First-principles data

At the DFT (LDA) level, the neutral N self-interstitial in Zr5N5O2 (C2/m, No. 12) (36-atom cell) shows a near-Fermi-level density of states (DOS, window half-width ≈ 0.4 eV) of 0.096 states/eV per atom.

At the r²SCAN+D3(BJ) level, Sc substituting for vanadium in TaWV2Se8 (Imm2, No. 44) (1 in 4) shows a near-Fermi-level density of states (DOS, window half-width ≈ 0.4 eV) of 0.476 states/eV per atom, a spin polarization P close to the Fermi level of 29.26 %, a total magnetic moment per cell of 2.452 μ_B and a highest spin magnetic moment among all atomic sites of 0.975 μ_B.

According to DFT-r2SCAN, Sc4TeSe3 (Pmmm, No. 47) has a near-Fermi-level density of states (DOS, window half-width ≈ 0.4 eV) of 0.645 states/eV per atom.

At the DFT-PBEsol level, a neutral Ag vacancy (site 3 of 3) in Ca4MgAg3 (P4/mmm) (32-atom cell) shows a near-Fermi-level density of states (DOS, window half-width ≈ 0.4 eV) of 0.735 states/eV per atom.

At the DFT-HSE06 level, a neutral vacant In site in GdPdIn (P31m, No. 157) (27-atom cell) shows a near-Fermi-level density of states (DOS, window half-width ≈ 0.4 eV) of 0.489 states/eV per atom, a spin polarization P close to the Fermi level of -0.14 %, a total magnetic moment per cell of 66.78 μ_B and a highest spin magnetic moment among all atomic sites of 7.207 μ_B.

At the DFT-PBEsol level, a neutral Rh-on-Y antisite in YRh2Sn (P63/mmc) (32-atom cell) shows a near-Fermi-level density of states (DOS, window half-width ≈ 0.4 eV) of 0.745 states/eV per atom.

At the HISS level, a neutral Si vacancy in YbRu2Si2 (I4/mmm) (25-atom cell) shows a near-Fermi-level density of states (DOS, window half-width ≈ 0.4 eV) of 0.391 states/eV per atom.

At the r²SCAN-L level, Se substituting for Te (8-fold site) in Y7Au2Te2 (Imm2, No. 44) (1 in 6) shows a near-Fermi-level density of states (DOS, window half-width ≈ 0.4 eV) of 0.923 states/eV per atom.

According to HISS, a neutral Sc-on-Mg antisite defect in MgScNb2N4 (P2/m, No. 10) (32-atom cell) has a near-Fermi-level density of states (DOS, window half-width ≈ 0.4 eV) of 0.238 states/eV per atom.

According to DFT-PBEsol, Ba3Sr2In4 (P-3m1, No. 164) has a near-Fermi-level density of states (DOS, window half-width ≈ 0.4 eV) of 0.741 states/eV per atom.

At the DFT-PBEsol level, Ru substituting for Os in dipotassium hexabromoosmate (K2OsBr6) (I4/m, No. 87) (1 in 4) shows a near-Fermi-level density of states (DOS, window half-width ≈ 0.4 eV) of 0.450 states/eV per atom, a spin polarization P close to the Fermi level of -72.55 %, a total magnetic moment per cell of 8 μ_B and a highest spin magnetic moment among all atomic sites of 1.339 μ_B.

According to DFT-HSE06, CrCoNiPt (Pmmm) has a near-Fermi-level density of states (DOS, window half-width ≈ 0.4 eV) of 0.445 states/eV per atom, a spin polarization P close to the Fermi level of 1.02 % and a highest spin magnetic moment among all atomic sites of 3.691 μ_B.

According to MGGAC, a neutral B-on-Ni antisite in Ni6BSn2 (Fm-3m) (36-atom cell) has a near-Fermi-level density of states (DOS, window half-width ≈ 0.4 eV) of 0.535 states/eV per atom.

At the DFT-HSE06 level, P substituting for Te in rock-salt gallium monotelluride (Fm-3m, No. 225) (1 in 16) shows a near-Fermi-level density of states (DOS, window half-width ≈ 0.4 eV) of 0.335 states/eV per atom.

According to r²SCAN+SOC, Ga substituting for Au in AuAg3 (Pnma, No. 62) (1 in 8) has a near-Fermi-level density of states (DOS, window half-width ≈ 0.4 eV) of 0.261 states/eV per atom.

At the DFT-HSE06 level, Y substituting for Mo (12-fold site) in Mo3B2 (P4/mbm, No. 127) (4.17% Y) shows a near-Fermi-level density of states (DOS, window half-width ≈ 0.4 eV) of 0.385 states/eV per atom.

At the HSE12s level, Mo substituting for Ir in B2 IrAl (25% Mo) shows a near-Fermi-level density of states (DOS, window half-width ≈ 0.4 eV) of 0.526 states/eV per atom.

At the N12 level, Bi substituting for Si in La2InSi2 (P4/mbm, No. 127) (1 in 12) shows a near-Fermi-level density of states (DOS, window half-width ≈ 0.4 eV) of 0.527 states/eV per atom.

At the DFT-HSE06 level, a neutral vanadium-on-Ir antisite defect in TiV2Ir (P42/mmc, No. 131) (32-atom cell) shows a near-Fermi-level density of states (DOS, window half-width ≈ 0.4 eV) of 0.623 states/eV per atom.

At the DFT (LDA) level, GeSc2Te4 (R3m) shows a near-Fermi-level density of states (DOS, window half-width ≈ 0.4 eV) of 0.230 states/eV per atom.

At the DFT-HSE06 level, Pd substituting for Pt (site 2 of 3) in RhPt3Zn4 (P4/mmm, No. 123) (8.33% Pd) shows a near-Fermi-level density of states (DOS, window half-width ≈ 0.4 eV) of 0.168 states/eV per atom.

At the DFT-r2SCAN level, Ca3ZnAl3Ge2 (P31m, No. 157) shows a near-Fermi-level density of states (DOS, window half-width ≈ 0.4 eV) of 0.290 states/eV per atom.

At the DFT-PBEsol level, Co4Pd3Pt3Ni2 (P1, No. 1) shows a near-Fermi-level density of states (DOS, window half-width ≈ 0.4 eV) of 1.173 states/eV per atom, a spin polarization P close to the Fermi level of -57.00 %, a highest spin magnetic moment among all atomic sites of 1.962 μ_B and a mixing enthalpy with respect to Cm Co2Pd3Ni and Cm Co2Pt3Ni of -14.25 meV per atom.

According to r²SCAN+D3(BJ), La2AlSi2 (P4/mbm, No. 127) has a near-Fermi-level density of states (DOS, window half-width ≈ 0.4 eV) of 0.443 states/eV per atom.

At the DFT-PBEsol level, a neutral Te vacancy in Ti5Te4 (I4/m) (27-atom cell) shows a near-Fermi-level density of states (DOS, window half-width ≈ 0.4 eV) of 0.934 states/eV per atom.

According to DFT (LDA), hafnium trialuminide (HfAl3) (Fmmm, No. 69) has a near-Fermi-level density of states (DOS, window half-width ≈ 0.4 eV) of 0.351 states/eV per atom.

According to r²SCAN+rVV10+SOC, Sc substituting for Hf (8-fold site) in Hf5Ge3 (P63/mcm, No. 193) (1 in 20) has a near-Fermi-level density of states (DOS, window half-width ≈ 0.4 eV) of 0.485 states/eV per atom.

At the r²SCAN+SOC level, Ag substituting for Cu in Ba2IrCu (R3m, No. 160) (1 in 7) shows a near-Fermi-level density of states (DOS, window half-width ≈ 0.4 eV) of 0.651 states/eV per atom.

At the TPSS level, Nb4Pt4S15Br (P3m1, No. 156) shows a near-Fermi-level density of states (DOS, window half-width ≈ 0.4 eV) of 0.327 states/eV per atom.

According to DFT-PBEsol, FeCoSn4 (I422, No. 97) has a near-Fermi-level density of states (DOS, window half-width ≈ 0.4 eV) of 0.763 states/eV per atom, a spin polarization P close to the Fermi level of -29.35 % and a highest spin magnetic moment among all atomic sites of 1.234 μ_B.

According to DFT-r2SCAN, Mn substituting for Co in Co2AlSi2 (P-3m1) (1 in 12) has a near-Fermi-level density of states (DOS, window half-width ≈ 0.4 eV) of 0.429 states/eV per atom.

At the DFT-r2SCAN level, Ta3NbPt12 (Fmm2) shows a near-Fermi-level density of states (DOS, window half-width ≈ 0.4 eV) of 0.512 states/eV per atom and a mixing enthalpy with respect to Pmmn TaPt3 and Pmmn NbPt3 of -0.144 meV per atom.